MACE-MPA-0+D3(BJ) (machine-learned potential) predicts that Ga7InSe6S2 [P3m1, trigonal] (-2% [11-20] uniaxial strain) has a mean atomic volume of 24.3 Å³ per atom.

PBEsol predicts that Zn4HgS5 [I-4, tetragonal] (+0.8% isotropic strain within the (001) plane) has a mean atomic volume of 20.4 Å³ per atom.